Sn3Cu2In (space group #187) by mBEEF (remark: doubtful: it includes the strain energy of another functional's geometry) => ΔEf 0.16 eV per atom
Sc2ZrZn3 (space group P4/mmm) by vdW-DF-C09 (remark: doubtful: it includes the strain energy of another functional's geometry) => ΔEf -0.40 eV per atom
ScPdAs (space group #62) by PET-OMat-S (machine-learned potential) => ΔEf -1.11 eV per atom
Ni3Si (space group Pm-3m) by PET-OMat-S (machine-learned potential) => ΔEf -0.45 eV per atom [experiment: formation enthalpy = -149.1 kJ/mol (298 K)]